monoclinic gallium(III) oxide, Ni on the Ga site (Ni_Ga), 4i site, CN = 6 (O), mean d = 2.00 Å
functional: DD-RSH-CAM
remark: this method missed its lab check on levels
emission width at 300 K (electron capture at charge 0): 0.68 eV